r2SCAN run on substitutionally Cl-doped Zn2SnO4 (P4122) (6.25% of O sites, 3.1×10²¹ cm⁻³), periodic array of neutral dopants, site beside 3 Zn and 1 Sn, at the undoped r2SCAN lattice (remark: not checked against measurements) finished: mean linear lattice strain if the cell were freed = 1.648 %, lattice strain along c if the cell were freed = 1.542 %, lattice strain perpendicular to c if the cell were freed = 1.701 %, linear lattice strain per dopant density = 5.34 Å³, computed change in the band gap from the dopants' lattice strain alone = -0.201 eV
RPBE ΔSCF on r2SCAN+rVV10 geometries run on O(2×1)/W(110) with threefold-hollow adsorption at θ_O = 0.5, surface W atom (bonded to H, O and 10 W; 1.2 Å below the adsorbate-free surface's top heavy atom) beside reacted EtSH (split into C2H5S (on W) and H (on W)), 0.88 nm⁻² coverage (remark: its lab check passed, but had no case like this; other products may be lower) finished: core-level W 4f7/2 binding energy (from the Fermi level, calibrated to one measured line) = 31.53 eV, core-level W 4f7/2 binding-energy shift (relative to the substrate's own line) = 0.14 eV
PBEsol on HSE06 geometries run on zircon-type ZrSiO4, Y_Zr–H_i, charge -1, spin 1/2, about C1 symmetry, nucleus: Zr with 8 O at 2.16 to 2.35 Å and 1 H at 2.55 Å, with the most spin (remark: hardly checked against measurements for such a metal; this charge is never the stable one; the orbital term is left out, and may be large; the isotropic part lacks core polarization) finished: axial ⁹¹Zr hyperfine coupling b (A∥ = a + 2b) = 20.1 MHz
transition-state theory on ωB97M-V//r2SCAN+rVV10 run on a-HfO2 with an areal fluorine density of 6.7×10¹⁴ cm⁻², ligand transfer F* + GaCl3 → Cl* + GaFCl2, which hands Cl to a top Hf atom (originally bonded to 5 F and 1 O), periodic surface cell, 1.19 nm² in area (remark: r2SCAN+rVV10 missed its lab check on barriers; a higher saddle may lie on the way; a lower path may exist; one patch of a glass that a learned potential made; the barrier may be largely the molecule's release from another site; the products lie above the transition state; the surface is metastable, as it has a lower form) finished: log10 of the rate constant of crossing the barrier in s⁻¹ (from the adsorbed state, 150 °C) = 4.2, log10 of the rate constant of crossing the barrier in s⁻¹ (from the adsorbed state, 250 °C) = 5.7, log10 of the rate constant of crossing the barrier in s⁻¹ (from the adsorbed state, 350 °C) = 6.7
rev-vdW-DF2 run on α-cristobalite SiO2(101) surface with 4.9 single silanol groups per nm², band of the C-H stretch of CH3 bonded to C (mixed with the antisymmetric C-H stretch of CH2 bonded to C and Zn; one mode per cell) at the reacting site after the step Hf-O-H* + ZnEt2 → Hf-O-ZnEt* + C2H6 (earlier: HfCl4 binds at O-H and loses Cl as HCl, then H2O replaces the grafted group's Cl with OH, releasing HCl (three times)), computational cell 1.6 nm² in area (remark: not checked against measurements; the product may have lower forms) finished: infrared intensity (per cell, field normal to the surface) = 0.0 km/mol
r2SCAN+rVV10 run on MgZnSe2 in P-4m2, No. 115, Pb_Zn center, atomically ordered alloy finished: unpaired electrons (charge +2) = 0.0, unpaired electrons (charge +1) = 1, unpaired electrons (charge 0) = 0.0, local moment on the Pb atom (charge +1, in its PAW sphere) = 0.11 μB
r2SCAN ΔSCF run on low-density a-InGaZnO4 model with ρ = 5.24 g·cm⁻³, nearest metal to an H on metal at an O vacancy holding one H (charge -1; with two electrons trapped on metals) (remark: not checked against measurements; a learned potential made the glass; without the cell's charged background, about 0.2 eV higher per unit of positive charge; some sites may ionize in a larger cell; some sites include a lasting rearrangement of the glass; most sites are probably less stable than at charge +1) finished: core-level Ga 2p binding-energy shift (relative to its element's mean in the defect-free film, mean over 16 sites where that is Ga) = -0.04 eV, core-level Ga 2p binding-energy shift (relative to its element's mean in the defect-free film, lowest of 16 sites where that is Ga) = -0.45 eV, core-level Ga 2p binding-energy shift (relative to its element's mean in the defect-free film, highest of 16 sites where that is Ga) = 0.53 eV, core-level Ga 2p binding-energy shift (relative to its element's mean in the defect-free film, mean over the 13 sites where it's bonded to 3 O and 1 H) = 0.00 eV
PBEsol run on 3-atom niobium cluster on the (111) surface of iridium, most stable structure located, not reacted with the substrate (remark: the same calculation in r2SCAN+rVV10 missed its lab check; the program warned about an electronic state) finished: binding energy per atom against free atoms (positive if bound) = 7.49 eV
ωB97M-V/C-PCM//B3LYP-D4 run on aqueous cleavage of the Si-O bond of SiF3-OAl(OH)3⁻ (a cluster model of a silicate of Al) by F⁻, 3 extra explicit H2O, [etchant] = 1 M, associative pathway (remark: this method missed its lab check; in ωB97M-V/SMD it lies below a neighboring minimum, so is no barrier from that side; continuum solvation is poor at so high a charge; includes the metal's uptake of water; the metal may hold too few waters; forms with a further bridge, which can be much lower, were left out) finished: Gibbs energy of the first transition state relative to the separated reactants (Si-F forms, 25 °C) = 35.9 kJ/mol
LAK on r2SCAN geometries run on amorphous indium gallium oxide with an atomic In:Ga ratio of 1:1, Ga atom (bonded to 4 O; 2.29 Å from the defect) at an O vacancy holding one H (charge -1; as H on metal; the missing O was bonded to 2 In and 1 Ga; nearest metals Ga at 1.5 Å, In at 1.8 Å, In at 2.3 Å, Ga at 3.0 Å and Ga at 3.3 Å) (remark: such values missed their lab check; a learned potential made the glass; it may ionize in a larger cell; metals trap two of the electrons, and in HSE06 such forms are almost never as stable as charge +1) finished: quadrupole coupling C_Q of ⁷¹Ga = 8.1 MHz
HSE06 run on GaN, W_Ga center, charge +1, spin 1, about C3v symmetry, nucleus: Ga with 4 N at 1.93 to 1.98 Å, 3.24 Å from the atom with the most spin, mean of 6 alike (remark: the isotropic part lacks core polarization) finished: isotropic ⁶⁹Ga hyperfine coupling a = 54.3 MHz, axial ⁶⁹Ga hyperfine coupling b (A∥ = a + 2b) = 2.65 MHz
PBEsol with a finer k-mesh on r2SCAN+rVV10 geometries run on shorted metal-ferroelectric-metal structure of Pca2_1 HfO2(111) with Ru(0001) as top and bottom electrodes, 6 cation planes thick, hcp Ru strained to fit the film, abrupt single-domain model, polarization counted from cubic fluorite, with 1/2 O removed for each outermost cation at its top interface, at the bottom electrode (remark: the same calculation in r2SCAN+rVV10 missed its lab check; includes any change in the interface's bonding) finished: change in the electron barrier on polarization switching (pointing away from the electrode minus toward it) = -0.28 eV